Q: What does HISS give for Sn on Hf's site next to interstitial Li in monoclinic HfO2 in P21/c (net spin 1 μB at charge 0 and 0 μB at charge -1, in a metastable form at charge 0) (remark: one charge is never the lowest (negative U))?
A: The mass-weighted displacement ΔQ between the charge states (0/-1) is 2.12 amu^½ Å and the largest displacement of an atom between the charge states (0/-1) is 0.21 Å.

Q: What does DFT-HSE06 give for O on C's site near the interface of SiO2 on the polar faces of 4H-SiC (3.6 Å into the 4H-SiC from interface 2, the C face, (000-1), of 4H-SiC against SiO2, at a site bonded to 4 Si) (remark: one site in one model; this method missed its lab check; includes rebonding)?
A: The mass-weighted displacement ΔQ between the charge states (+2/0) is 7.3 amu^½ Å.

Task: estimate the DFT-HSE06 result for near-interface La_Hf in an a-HfO<sub>2</sub>/a-InGaZn<sub>4</sub>O<sub>7</sub> stack (distance to interface 1 = 0.8 Å, in a-HfO<sub>2</sub>, O coordination number 5) (remark: one site in one model; a metastable level; involves a charge at which the stack's own anions bond to each other; this method missed its lab check; includes rebonding).
Answer: mass-weighted displacement ΔQ between the charge states (+1/0) 10.4 amu^½ Å

Task: estimate the DFT-HSE06 result for extra O atom at an interstitial site near the amorphous HfO<sub>2</sub>/amorphous InGaZnO<sub>4</sub> interface (depth of 4.5 Å in amorphous InGaZnO<sub>4</sub> from interface 2, 2 O neighbor(s) in charge state +2, 1 In and 2 Zn neighbor(s) in charge state -2) (remark: one site in one model; the glass itself may hold the carrier; the defect moves or rebonds away from this site; not converged with the cell's size; its depth differs with its charge; this method missed its lab check; includes rebonding).
Answer: mass-weighted displacement ΔQ between the charge states (0/-2) 21.6 amu^½ Å

Q: What does DFT-r2SCAN give for phosphorus replacing silicon adjacent to phosphorus replacing silicon in alpha-quartz SiO<sub>2</sub> in P3<sub>2</sub>21, #154 (net spin moment: 1 μB for charge -1, 0 μB for charge -2, metastable defect configuration for charge -1) (remark: one charge is never the lowest (negative U))?
A: The mass-weighted displacement ΔQ between the charge states (-1/-2) is 8.76 amu^½ Å and the largest displacement of an atom between the charge states (-1/-2) is 0.92 Å.

Q: What does DD-r²SCAN give for Ga on Zn's site next to a vacancy of In in InGaZnO4 in P2/m (with its cations ordered, on the In site with 6 O neighbours at a mean 2.19 Å, net spin 1 μB at charge +1 and 2 μB at charge 0, in a metastable form at charge +1) (remark: may be a broken-symmetry spin state; one charge is never the lowest (negative U); the same atoms are lower as another defect)?
A: The mass-weighted displacement ΔQ between the charge states (+1/0) is 3.48 amu^½ Å and the largest displacement of an atom between the charge states (+1/0) is 0.22 Å.

Q: What does DFT-r2SCAN give for iron replacing boron in c-BN (net spin moment: 4 μB for charge +1, 5 μB for charge 0, metastable defect configuration for charge +1) (remark: a lower electronic state was found)?
A: The mass-weighted displacement ΔQ between the charge states (+1/0) is 0.55 amu^½ Å and the largest displacement of an atom between the charge states (+1/0) is 0.05 Å.

Q: What does DFT-HSE06 give for near-interface In_Hf in an a-HfO<sub>2</sub>/a-In<sub>3</sub>GaZn<sub>2</sub>O<sub>8</sub> stack (distance to interface 2 = 2.1 Å, in a-HfO<sub>2</sub>, O coordination number 7) (remark: one site in one model; a metastable level; involves a charge at which the stack's own anions bond to each other; this method missed its lab check; includes rebonding)?
A: The mass-weighted displacement ΔQ between the charge states (+1/0) is 7.7 amu^½ Å.

Q: What does DFT-HSE06 give for near-interface V_O, SiO<sub>2</sub> on Si-strained Si<sub>0.75</sub>Ge<sub>0.25</sub>(110) (distance to interface 1 = 0.3 Å, in a-SiO<sub>2</sub>, Si coordination number 2) (remark: one site in one model; one charge is only metastable; includes a wider rearrangement of the stack; this method missed its lab check; includes rebonding)?
A: The mass-weighted displacement ΔQ between the charge states (0/-2) is 15.8 amu^½ Å.

Q: What does DD-r²SCAN give for tantalum replacing hafnium adjacent to interstitial hydrogen in HfZrO<sub>4</sub> in Pc, #7 (net spin moment: 0 μB for charge +2, 1 μB for charge +1) (remark: one charge is never the lowest (negative U); the pair isn't bound at some charges)?
A: The mass-weighted displacement ΔQ between the charge states (+2/+1) is 1.66 amu^½ Å and the largest displacement of an atom between the charge states (+2/+1) is 0.13 Å.

Task: estimate the HISS result for lithium replacing aluminum in wurtzite AlN (net spin moment: 2 μB for charge 0, 1 μB for charge -1).
Answer: mass-weighted displacement ΔQ between the charge states (0/-1) 1.31 amu^½ Å and largest displacement of an atom between the charge states (0/-1) 0.15 Å

Task: estimate the HISS result for phosphorus replacing silicon adjacent to a silicon vacancy in 4H-SiC (hk configuration on Si sites, total magnetic moment 2 μ_B for q = -1 and 1 μ_B for q = -2).
Answer: mass-weighted displacement ΔQ between the charge states (-1/-2) 0.77 amu^½ Å and largest displacement of an atom between the charge states (-1/-2) 0.07 Å

Task: estimate the DFT-r2SCAN result for carbon replacing oxygen in baddeleyite (ZrO<sub>2</sub>) (O site with 3 Zr ligands, mean bond length 2.09 Å, net spin moment 1 μB when the charge is +5 and 0 μB when it is +4, metastable geometry at charge +5) (remark: it has rearranged away from the named sites; one charge is never the lowest (negative U)).
Answer: mass-weighted displacement ΔQ between the charge states (+5/+4) 4.39 amu^½ Å and largest displacement of an atom between the charge states (+5/+4) 0.60 Å

Q: What does DFT-HSE06 give for nitrogen replacing oxygen in anatase TiO<sub>2</sub> (net spin moment: 0 μB for charge +1, 1 μB for charge 0, metastable defect configuration for charge +1) (remark: one charge is never the lowest (negative U); a lower electronic state was found)?
A: The mass-weighted displacement ΔQ between the charge states (+1/0) is 1.75 amu^½ Å and the largest displacement of an atom between the charge states (+1/0) is 0.17 Å.

Q: What does DD-r²SCAN give for the selenium self-interstitial in zinc-blende ZnSe (net spin moment: 1 μB for charge +1, 0 μB for charge 0)?
A: The mass-weighted displacement ΔQ between the charge states (+1/0) is 4.10 amu^½ Å and the largest displacement of an atom between the charge states (+1/0) is 0.31 Å.

Task: estimate the DFT-r2SCAN result for a lithium substitutional in cubic diamond (C) (net spin moment: 3 μB for charge 0, 2 μB for charge -1) (remark: the spin is unsure).
Answer: mass-weighted displacement ΔQ between the charge states (0/-1) 0.48 amu^½ Å and largest displacement of an atom between the charge states (0/-1) 0.11 Å

Task: estimate the DFT-r2SCAN result for tin replacing lanthanum in hexagonal La<sub>2</sub>O<sub>3</sub> in P-3m1, #164 (net spin moment: 1 μB for charge 0, 0 μB for charge -1) (remark: one charge is never the lowest (negative U)).
Answer: mass-weighted displacement ΔQ between the charge states (0/-1) 2.66 amu^½ Å and largest displacement of an atom between the charge states (0/-1) 0.17 Å

Task: estimate the DFT-HSE06 result for extra Ga atom at an interstitial site near the amorphous Al<sub>2</sub>O<sub>3</sub>/amorphous InGaZn<sub>4</sub>O<sub>7</sub> interface (on the amorphous InGaZn<sub>4</sub>O<sub>7</sub> side of interface 1 at 1.0 Å, 5 O neighbours in the +3 state and 3 O + 1 Zn in the +1 state) (remark: one site in one model; one charge is only metastable; includes a wider rearrangement of the stack; the defect moves or rebonds away from this site; this method missed its lab check; includes rebonding).
Answer: mass-weighted displacement ΔQ between the charge states (+3/+1) 15.8 amu^½ Å

Q: What does HISS give for a bismuth substitutional adjacent to the silicon self-interstitial in diamond cubic Si (net spin moment: 0 μB for charge +3, 1 μB for charge +2) (remark: one charge is never the lowest (negative U); the pair isn't bound at some charges)?
A: The mass-weighted displacement ΔQ between the charge states (+3/+2) is 2.98 amu^½ Å and the largest displacement of an atom between the charge states (+3/+2) is 0.49 Å.

Task: estimate the DFT-HSE06 result for a Ge vacancy near the interface of HfO<sub>2</sub>/SiO<sub>2</sub> on Si<sub>0.75</sub>Ge<sub>0.25</sub>(001) strained in-plane to Si (distance 1.7 Å into Si<sub>0.75</sub>Ge<sub>0.25</sub> from interface 4, (001) lower face of Si<sub>0.75</sub>Ge<sub>0.25</sub> meeting SiO<sub>2</sub>, site coordinated by 4 Si) (remark: one site in one model; one charge is only metastable; the defect moves or rebonds away from this site; includes a wider rearrangement of the stack; its rebonding leaves an atom further out short of a bond; not converged with the cell's size; this method missed its lab check; includes rebonding).
Answer: mass-weighted displacement ΔQ between the charge states (+2/0) 12.1 amu^½ Å

Task: estimate the DD-r²SCAN result for interstitial molybdenum in zinc-blende GaAs in F-43m, #216 (net spin moment: 1 μB for charge +1, 0 μB for charge 0).
Answer: mass-weighted displacement ΔQ between the charge states (+1/0) 2.55 amu^½ Å and largest displacement of an atom between the charge states (+1/0) 0.14 Å

Task: estimate the DFT-HSE06 result for vanadium replacing yttrium in cubic Y<sub>2</sub>O<sub>3</sub> (Y sublattice position coordinated by 6 O atoms, mean separation 2.28 Å, total spin magnetization 1 μB (charge state +3), 0 μB (charge state +2)).
Answer: mass-weighted displacement ΔQ between the charge states (+3/+2) 3.06 amu^½ Å and largest displacement of an atom between the charge states (+3/+2) 0.24 Å

Q: What does DFT-HSE06 give for interstitial iron in α-Al<sub>2</sub>O<sub>3</sub> (net spin moment: 1 μB for charge -1, 2 μB for charge -2) (remark: one charge is never the lowest (negative U); the spin is unsure)?
A: The mass-weighted displacement ΔQ between the charge states (-1/-2) is 6.23 amu^½ Å and the largest displacement of an atom between the charge states (-1/-2) is 0.65 Å.

Q: What does DFT-HSE06 give for extra O atom at an interstitial site near the amorphous HfO<sub>2</sub>/amorphous In<sub>2</sub>O<sub>3</sub> interface (2.4 Å into amorphous HfO<sub>2</sub> from interface 1, bonded to 1 Hf + 2 O at charge +2 and to 2 Hf + 2 In at charge -2) (remark: one site in one model; the defect moves or rebonds away from this site; this method missed its lab check; includes rebonding)?
A: The mass-weighted displacement ΔQ between the charge states (0/-2) is 12.8 amu^½ Å.